Simulation summary

Q: What does DFT (r2SCAN) give for the (0 0 1) surface of B20 nickel monosilicide in P2_13 (4.5 Å slab)?
A: The surface energy per unit area is 1.0 J/m².

Q: What does PET-OMAD-S (machine-learned potential) give for the (0 1 0) surface of VTiSi4 in Amm2 (5.2 Å slab)?
A: The surface energy per unit area is 2.1 J/m².

Q: What does WC give for the (100) surface of TiNbO4 in I-4m2 (5.9 Å film) (remark: doubtful: it includes the strain energy of another functional's geometry)?
A: The surface energy per unit area is 0.8 J/m².

Q: What does PET-OMat-S (machine-learned potential) give for the (11-20) surface of ordered In0.4Al0.6Sb in R3m (8.9 Å slab)?
A: The surface energy per unit area is 0.4 J/m².

Q: What does DFT (PBEsol) give for the (1 0 0) surface of CoW2B2 in Immm (9.5 Å slab)?
A: The surface energy per unit area is 4.2 J/m².

Q: What does EAM (force field) give for the (10-10) surface of alpha-cobalt metal (8.6 Å slab)?
A: The surface energy per unit area is 2.4 J/m².
Experimentally, Co (β (HCP), P63/mmc) has a mean surface energy of 2.1 J/m².

Task: estimate the revPBE result for the (11-20) surface of CuAgInSn in P3m1 (4.3 Å film) (remark: doubtful: it includes the strain energy of another functional's geometry).
Answer: surface energy per unit area 0.5 J/m²

Task: estimate the DFT (PBE) result for the (1 0 0) surface of ThCr2Si2-type Pd2LaAs2 (10.6 Å slab) (remark: doubtful: it includes the strain energy of another functional's geometry).
Answer: surface energy per unit area 1.0 J/m²

Q: What does r2SCAN+rVV10 give for the (11-20) surface of RuMgN2 in R3m (6.5 Å slab) (remark: doubtful: it includes the strain energy of another functional's geometry)?
A: The surface energy per unit area is 1.0 J/m².

Q: What does DFT-LDA give for the (1 1 0) surface of B2 nickel monoaluminide (12.1 Å slab)?
A: The surface energy per unit area is 2.1 J/m².

Q: What does PET-MAD-S 1.6 (machine-learned potential) give for the (110) surface of LaB6 in Pm-3m (11.8 Å film)?
A: The surface energy per unit area is 2.7 J/m².

Task: estimate the PET-OMat-S (machine-learned potential) result for the (11-20) surface of WTaN2 in P-6m2 (7.3 Å slab).
Answer: surface energy per unit area 2.0 J/m²

Task: estimate the DFT-LDA result for the (11-20) surface of VSiC2 in P3m1 (7.8 Å slab) (remark: doubtful: it includes the strain energy of another functional's geometry).
Answer: surface energy per unit area 2.6 J/m²

Task: estimate the DFT (PBE) result for the (11-20) surface of ordered LiCl0.5Br0.5 in P3m1 (16.0 Å slab) (remark: doubtful: it includes the strain energy of another functional's geometry).
Answer: surface energy per unit area 0.2 J/m²

Q: What does MACE-MPA-0 (machine-learned potential) give for the (1 1 0) surface of GaSb (gallium(III) antimonide) (12.8 Å slab)?
A: The surface energy per unit area is 0.4 J/m².

Q: What does DFT (PBEsol) give for the (110) surface of TiHfCN in P4/mmm (9.0 Å film) (remark: doubtful: it includes the strain energy of another functional's geometry)?
A: The surface energy per unit area is 1.5 J/m².